[PBEsol] Ta2Ru4NiIr (P4/mmm): atomic volume = 14 Å^3/atom